Q: What does DFT (LDA) give for CaZrO3 (perovskite) ((110) epilayer, biaxial strain 0%, SG P-1, pseudocubic a ≤ b, single domain, T = 0 K, const. strain) (remark: not checked against measurements)?
A: The lowest principal static permittivity is 27.8, the middle principal static permittivity is 29.1 and the highest principal static permittivity is 62.4.

Task: estimate the HSE06-D3(BJ)//r2SCAN+rVV10 result for the reaction Zn* + F* + H(Me2amd)(g) → Zn(Me2amd)* + HF(g) (Me2amd = N,N'-dimethylacetamidinate) at a top Zn atom (originally bonded to 4 F and 1 O) on fluorinated w-ZnO(10-10) (11.9 F/nm²) (periodic surface cell, 1.34 nm² in area) (remark: not checked against measurements; the surface is metastable, as it has a lower form).
Answer: reaction energy of the ligand's uptake -0.47 eV